PET-OMat-S (machine-learned potential) gives SbGaPAs in P3m1 a formation energy of -0.01 eV/atom.

GGA-PBE predicts that Er<sub>2</sub>MnSi<sub>2</sub> in C2/m has a formation energy of -0.69 eV/atom.

PET-OMat-S (machine-learned potential) gives ordered Hf<sub>0.5</sub>Zr<sub>0.5</sub>N in P3m1 a formation energy of -1.77 eV/atom.

SevenNet-l3i5+D3(BJ) (machine-learned potential) gives LaBiAl<sub>2</sub>O<sub>6</sub> in P4/mmm a formation energy of -2.79 eV/atom.

rev-vdW-DF2 predicts that PbZnSSe in R3m has a formation energy of -0.51 eV/atom.

PET-OMat-S (machine-learned potential) gives MnFe2Pd3 in P4/mmm a formation energy of -0.09 eV/atom.

rev-vdW-DF2 gives PtPdAu<sub>2</sub> in P2/m (remark: doubtful: it includes the strain energy of another functional's geometry) a formation energy of -0.02 eV/atom.

GGA-PBE predicts that In<sub>5</sub>GaAlN<sub>7</sub> in R3m has a formation energy of -0.09 eV/atom.